DFT results

With DFT-r2SCAN, we obtain for yttrium tantalum titanium hafnium oxide glass (Y0.3Ta0.26Ti0.26Hf0.18O1.98) (remark: a learned potential made the glass) a static dielectric constant of 21.9. Calculations on amorphous Al53La19Y18Hf10 oxynitride with 21% N with DFT-r2SCAN (remark: a learned potential made the glass) yield a static dielectric constant of 15.1. With DFT-r2SCAN, we obtain for amorphous Ba39Si38La23 oxide (remark: a learned potential made the glass) a static dielectric constant of 13.3. Calculations on indium zinc gallium tin oxide glass (In0.4Zn0.4Ga0.1Sn0.1O1.35) with DFT-r2SCAN (remark: a learned potential made the glass) yield a static dielectric constant of 14.9. Calculations on Hf22.8Zr8.6Si6O38.2N24.4 glass with DFT-r2SCAN (remark: a learned potential made the glass) yield a static dielectric constant of 22.0. With DFT-r2SCAN, we obtain for Sb-Se-Te glass (33 at.% Se and 21 at.% Te, balance Sb) (remark: a learned potential made the glass) a static dielectric constant of 41.7. With DFT-r2SCAN, we obtain for silicon glass (2.285 g/cc) (remark: a learned potential made the glass) a static dielectric constant of 15.2. Calculations on silicon barium phosphorus oxide glass (Si0.61Ba0.3P0.09O1.745) with DFT-r2SCAN (remark: a learned potential made the glass) yield a static dielectric constant of 7.52. Calculations on SiSrON glass (32.2 at.% Si, 5.7 at.% Sr, 45.9 at.% O and 16.1 at.% N) with DFT-r2SCAN (remark: a learned potential made the glass) yield a static dielectric constant of 6.58. Calculations on Si-Ba-O glass (cation ratio Si:Ba = 77:23) with DFT-r2SCAN (remark: a learned potential made the glass) yield a static dielectric constant of 6.76. With DFT-r2SCAN, we obtain for tantalum tellurium oxide glass (Ta0.55Te0.45O2.275) (remark: a learned potential made the glass) a static dielectric constant of 19.5. Calculations on zirconium lanthanum yttrium aluminum oxide glass (La/(Zr+La+Y+Al) = 0.18, Y/(Zr+La+Y+Al) = 0.11, Al/(Zr+La+Y+Al) = 0.07) with DFT-r2SCAN (remark: a learned potential made the glass) yield a static dielectric constant of 23.4. Calculations on amorphous Si52Mg48 oxide with DFT-r2SCAN (remark: a learned potential made the glass) yield a static dielectric constant of 6.75. Calculations on amorphous In89Hf11 oxide with DFT-r2SCAN (remark: a learned potential made the glass) yield a static dielectric constant of 17.1. Calculations on tantalum barium silicon zirconium oxide glass (Ta0.36Ba0.25Si0.24Zr0.15O1.93) with DFT-r2SCAN (remark: a learned potential made the glass) yield a static dielectric constant of 13.9. Calculations on amorphous Ta45Y45Al10 oxide with DFT-r2SCAN (remark: a learned potential made the glass) yield a static dielectric constant of 17.8. Calculations on amorphous B56Al44 oxynitride with 39% N with DFT-r2SCAN (remark: a learned potential made the glass) yield a static dielectric constant of 6.82. With DFT-r2SCAN, we obtain for SiN0.562 glass (2.550 g/cc) (remark: a learned potential made the glass) a static dielectric constant of 12.9. Calculations on (La0.85Al0.15)2O3 glass with DFT-r2SCAN (remark: a learned potential made the glass) yield a static dielectric constant of 25.2. With DFT-r2SCAN, we obtain for Se-Ge-Ga-Sb glass (22 at.% Ge, 12 at.% Ga and 12 at.% Sb, balance Se) (remark: a learned potential made the glass) a static dielectric constant of 18.4. Calculations on (Ge0.78Ti0.22)O2 glass with DFT-r2SCAN (remark: a learned potential made the glass) yield a static dielectric constant of 7.21. Calculations on Al40.7Ba5O31N23.4 glass with DFT-r2SCAN (remark: a learned potential made the glass) yield a static dielectric constant of 10.2. With DFT-r2SCAN, we obtain for (Ge0.52Zr0.3Hf0.18)O2 glass (remark: a learned potential made the glass) a static dielectric constant of 13.7. Calculations on Si25.3Al9.7B2.2O51.5N11.3 glass with DFT-r2SCAN (remark: a learned potential made the glass) yield a static dielectric constant of 5.83. With DFT-r2SCAN, we obtain for (Ti0.5Te0.5)O2 glass (remark: a learned potential made the glass) a static dielectric constant of 22.4. Calculations on silicon phosphorus boron aluminum oxide glass (Si0.37P0.27B0.21Al0.15O1.955) with DFT-r2SCAN (remark: a learned potential made the glass) yield a static dielectric constant of 4.30. Calculations on boron silicon aluminum zinc oxide glass (B0.42Si0.4Al0.11Zn0.07O1.665) with DFT-r2SCAN (remark: a learned potential made the glass) yield a static dielectric constant of 4.46. With DFT-r2SCAN, we obtain for amorphous Zr50Hf27Al18Sr5 oxynitride with 32% N (remark: a learned potential made the glass) a static dielectric constant of 21.3. With DFT-r2SCAN, we obtain for Se-Ge-S glass (32 at.% Ge and 25 at.% S, balance Se) (remark: a learned potential made the glass) a static dielectric constant of 7.17. Calculations on tantalum aluminum zirconium oxide glass (Ta0.45Al0.3Zr0.25O2.075) with DFT-r2SCAN (remark: a learned potential made the glass) yield a static dielectric constant of 16.1. Calculations on Hf-Al-O glass (cation ratio Hf:Al = 84:16) with DFT-r2SCAN (remark: a learned potential made the glass) yield a static dielectric constant of 17.0. With DFT-r2SCAN, we obtain for amorphous Ge44Se38Te18 (remark: a learned potential made the glass) a static dielectric constant of 18.9.